Simulation summary

1. Th2C2As (C2/m, monoclinic): r2SCAN meta-GGA net magnetic moment μ 0.00 μ_B/atom
2. TiCu3Zn (Cmcm, orthorhombic): r2SCAN meta-GGA modulus of rigidity (G) 49 GPa, elastic modulus (E) 133 GPa
3. (110)-oriented Sc3PbB surface (Pm-3m, cubic): r2SCAN meta-GGA γ_surf 1.62 J m-2
4. Na2MgTl (F-43m, cubic): r2SCAN meta-GGA mean atomic volume 25.5 Å³ per atom
5. CaMo2O4 (Fd-3m, cubic): r2SCAN+U lowest optical phonon frequency 132 1/cm
6. CoZnGa2 (P42/mnm), temperature: 300: Boltzmann equation in r2SCAN r2SCAN average phonon linewidth-to-frequency ratio at room temperature 2.8 %, relative coherence contribution to the lattice thermal conductivity at room temperature (BTE, r2SCAN) 11.72 %
7. HfSi2 (Fddd, orthorhombic): r2SCAN meta-GGA net magnetic moment μ 0.00 μ_B/atom
8. cubic BAs (F-43m, cubic): r2SCAN+rVV10 maximum directional lattice thermal conductivity at room temperature from the Boltzmann transport equation with r2SCAN 1432.56 W m⁻¹ K⁻¹
9. NiPdGe (P-62m, hexagonal), spin-orbit: if heavy: r2SCAN with the coupling to phonons linear specific heat coefficient γel (r2SCAN, incl. any SOC correction) 2.25 mJ/(mol K²)
10. Zn3InAlO6 (R3m, rhombohedral): DD-RSH-CAM with spin-orbit coupling theoretical bandgap energy 4.66 eV
11. (11-1)-oriented Cu2TeS2 surface (C2/m, monoclinic): r2SCAN+rVV10 (remark: perhaps lowered by a distortion) γ_surf 0.09 J m-2
12. Cu3ScSe3 (R-3, rhombohedral): HSE06 hybrid DFT electronic contribution to the dielectric constant 9.38, frequency of the lowest Γ-point optical mode 59 1/cm, maximum zone-center phonon frequency with LO-TO splitting 273 1/cm